Simulation summary

| Crystal | Symmetry | Functional | ΔH$_f$ [eV per atom] |
|---|---|---|---|
| Tb2PbO | P4/nmm | r2SCAN meta-GGA | -2.06 |